Computed values

* Ge(110), with one H on each top Ge atom, after replacing 4.4 H per nm² by Br, reaction H(surface) + HBr(g) → Br(surface) + H2(g), 1.36 nm² cell: r2SCAN+rVV10 (remark: this method missed its lab check on metals) mean reaction energy between zero coverage and this coverage -0.86 eV, interval-averaged reaction energy (coverage from 2.2/nm² to the current coverage) -0.81 eV
* O adsorbed on clean RuAl(110), coverage 4.0 nm⁻², reaction 1/2 O2(g) → O(surface), surface area of 1.00 nm² per cell: rev-vdW-DF2//r2SCAN+rVV10 (remark: r2SCAN+rVV10 missed its lab check; a rebuilt layer, which a real surface needn't reach; r2SCAN+rVV10's magnetism here may be an artefact) mean reaction energy between zero coverage and this coverage -3.75 eV, interval-averaged reaction energy (coverage from 1.0/nm² to the current coverage) -3.96 eV
* initially bare 4H-SiC(11-20), after adsorbing 1.9 I per nm², reaction 1/2 I2(g) → I(surface), 1.07 nm² cell: r2SCAN+rVV10 (remark: this method missed its lab check on metals) mean reaction energy between zero coverage and this coverage -1.58 eV
* fluorinated monoclinic ZrO2 (001) slab, 7.5 bridging F per nm², 5.6 O per nm² replaced by 2 F each, reaction O(surface) + 2 HF(g) → 2 F(surface) + H2O(g), surface area of 1.07 nm² per cell: (RPA+rSE)@PBEsol//r2SCAN+rVV10 (remark: not checked against measurements; rSE may overbind here) mean reaction energy between zero coverage and this coverage -1.63 eV
* O adsorbed on clean Au(111), coverage 27.5 nm⁻², reaction H2O(g) → O(surface) + H2(g), surface area of 0.87 nm² per cell: RPBE//r2SCAN+rVV10 (remark: r2SCAN+rVV10 missed its lab check; a rebuilt layer, which a real surface needn't reach) mean reaction energy between zero coverage and this coverage 2.62 eV
* O adsorbed on clean Ag(100), coverage 24.1 nm⁻², reaction 1/2 O2(g) → O(surface), surface area of 1.33 nm² per cell: r2SCAN+rVV10 (remark: this method missed its lab check; a rebuilt layer, which a real surface needn't reach; the slab may be too thin) mean reaction energy between zero coverage and this coverage -0.49 eV, interval-averaged reaction energy (coverage from 18.1/nm² to the current coverage) -0.30 eV
* S adsorbed on clean Ir(100), coverage 6.8 nm⁻², reaction H2S(g) → S(surface) + H2(g), surface area of 1.18 nm² per cell: r2SCAN+rVV10 (remark: this method missed its lab check) mean reaction energy between zero coverage and this coverage -2.77 eV
* F adsorbed on clean W(100), coverage 30.0 nm⁻², reaction F(g) → F(surface), surface area of 0.80 nm² per cell: RPBE//r2SCAN+rVV10 (remark: r2SCAN+rVV10 missed its lab check; a rebuilt layer, which a real surface needn't reach; r2SCAN+rVV10's magnetism here may be an artefact) mean reaction energy between zero coverage and this coverage -4.26 eV
* α-Al2O3(1-102) following HF adsorption on the bare surface to θ = 12.3 nm⁻², reaction HF(g) → HF(surface, split or whole), surface area of 1.22 nm² per cell: RPBE//r2SCAN+rVV10 (remark: not checked against measurements; a rebuilt layer, which a real surface needn't reach) mean reaction energy between zero coverage and this coverage -1.23 eV, interval-averaged reaction energy (coverage from 8.2/nm² to the current coverage) -0.58 eV
* diamond(111), with one H on each top C atom, after adsorbing 1.1 HF per nm², reaction HF(g) → HF(surface, split or whole), surface area of 0.88 nm² per cell: (RPA+rSE)@PBEsol//r2SCAN+rVV10 (remark: r2SCAN+rVV10 missed its lab check on metals; a rebuilt layer, which a real surface needn't reach; this coverage is unstable against its neighbours, or a lower structure was missed) mean reaction energy between zero coverage and this coverage 2.51 eV
* AlN(10-10):NH2,H (one NH2 per top Al, one H per top N) with 6.5 NH2 nm⁻² → Br, reaction NH2(surface) + 1/2 Br2(g) → Br(surface) + 1/2 N2(g) + H2(g), surface area of 0.93 nm² per cell: HSE06//r2SCAN+rVV10 (remark: not checked against measurements) mean reaction energy between zero coverage and this coverage -0.03 eV
* OH-terminated a-SiO2 with 1.4 HF/nm² adsorbed (rearranged structure), reaction HF(g) → HF(surface, split or whole), surface area of 1.45 nm² per cell: HSE06//r2SCAN+rVV10 (remark: not checked against measurements; a rebuilt layer, which a real surface needn't reach; one patch of a glass that a learned potential made) mean reaction energy between zero coverage and this coverage -1.02 eV, interval-averaged reaction energy (coverage from 0.7/nm² to the current coverage) -0.97 eV
* S-substituted bixbyite Y2O3(111) (3.1 O per nm² replaced by S, starting from the bare surface), reaction O(surface) + 1/2 S2(g) → S(surface) + 1/2 O2(g), surface area of 1.94 nm² per cell: rev-vdW-DF2//r2SCAN+rVV10 (remark: not checked against measurements) mean reaction energy between zero coverage and this coverage 1.70 eV
* initially bare Si-Co-Si-trilayer-terminated CoSi2(111) after adsorption of 16.4 S per nm², reaction 1/2 S2(g) → S(surface), surface area of 1.10 nm² per cell: RPBE//r2SCAN+rVV10 (remark: not checked against measurements; a rebuilt layer, which a real surface needn't reach) mean reaction energy between zero coverage and this coverage -1.22 eV, interval-averaged reaction energy (coverage from 12.8/nm² to the current coverage) -0.99 eV
* reconstructed SrO-terminated tetragonal SrTiO3(001) after hydroxylation, with bridging OH on two Sr and lattice OH, in which 0.8 OH per nm² have been replaced by Cl, reaction OH(surface) + 1/2 Cl2(g) → Cl(surface) + 1/2 O2(g) + 1/2 H2(g), surface area of 1.21 nm² per cell: rev-vdW-DF2//r2SCAN+rVV10 (remark: not checked against measurements) mean reaction energy between zero coverage and this coverage 0.54 eV
* Si0.5Ge0.5(100)-(2×1) precovered with 1 ML H (one per dimer atom), after adsorptive uptake of 6.5 O/nm², reaction H2O(g) → O(surface) + H2(g), surface area of 1.23 nm² per cell: HSE06//r2SCAN+rVV10 (remark: r2SCAN+rVV10 missed its lab check on metals; a rebuilt layer, which a real surface needn't reach; one random arrangement of the alloy) mean reaction energy between zero coverage and this coverage -1.14 eV
* F-substituted β-Si3N4(0001) (6.0 F/nm² and 6.0 NH/nm² before substitution, 1.3 N/nm² removed, 3 F added per N removed), reaction N(surface) + 3 HF(g) → 3 F(surface) + NH3(g), surface area of 1.50 nm² per cell: rev-vdW-DF2//r2SCAN+rVV10 (remark: not checked against measurements; a rebuilt layer, which a real surface needn't reach) mean reaction energy between zero coverage and this coverage -2.29 eV, interval-averaged reaction energy (coverage from 0.7/nm² to the current coverage) -2.30 eV
* C54-type TiSi2(001), clean and reconstructed, after F adsorption at 30.6 nm⁻², reaction F(g) → F(surface), surface area of 1.57 nm² per cell: rev-vdW-DF2//r2SCAN+rVV10 (remark: not checked against measurements; a rebuilt layer, which a real surface needn't reach) mean reaction energy between zero coverage and this coverage -5.17 eV
* rearranged form of fluorinated hexagonal La2O3(0001), with F, after replacing 5.0 O per nm² by 2 F each, reaction O(surface) + F2(g) → 2 F(surface) + 1/2 O2(g), 1.20 nm² cell: r2SCAN+rVV10 (remark: not checked against measurements) mean reaction energy between zero coverage and this coverage -5.63 eV
* initially bare Si(111), with adatoms and rest atoms (2×2), after adsorbing 5.2 F per nm², reaction F(g) → F(surface), 1.53 nm² cell: rev-vdW-DF2//r2SCAN+rVV10 (remark: r2SCAN+rVV10 missed its lab check on metals; a rebuilt layer, which a real surface needn't reach) mean reaction energy between zero coverage and this coverage -5.70 eV
* NiSi(010) (Pnma, b < a and b < c) with 10.6 O atoms per nm² adsorbed on the clean surface, reaction 1/2 O2(g) → O(surface), surface area of 1.13 nm² per cell: RPBE//r2SCAN+rVV10 (remark: not checked against measurements; a rebuilt layer, which a real surface needn't reach; the starting surface has a lower form) mean reaction energy between zero coverage and this coverage -3.46 eV, interval-averaged reaction energy (coverage from 7.1/nm² to the current coverage) -3.73 eV
* hydroxylated (111) surface of MgO bearing 13.1 bridging OH groups per nm², following uptake of 2.2 HCl molecules per nm², reaction HCl(g) → HCl(surface, split or whole), surface area of 0.92 nm² per cell: RPBE//r2SCAN+rVV10 (remark: not checked against measurements) mean reaction energy between zero coverage and this coverage -0.53 eV, interval-averaged reaction energy (coverage from 1.1/nm² to the current coverage) -0.39 eV
* initially bare GaN(10-10), after replacing 2 N by 3 O at 1.0 places per nm², reaction 2 N(surface) + 3/2 O2(g) → 3 O(surface) + N2(g), surface area of 0.99 nm² per cell: HSE06//r2SCAN+rVV10 (remark: not checked against measurements) mean reaction energy between zero coverage and this coverage -8.43 eV
* Cl adsorbed on clean In0.5Ga0.5As(110), coverage 4.1 nm⁻², reaction Cl(g) → Cl(surface), surface area of 1.46 nm² per cell: HSE06//r2SCAN+rVV10 (remark: r2SCAN+rVV10 missed its lab check on metals; a rebuilt layer, which a real surface needn't reach; the alloy is an ordered stand-in) mean reaction energy between zero coverage and this coverage -2.98 eV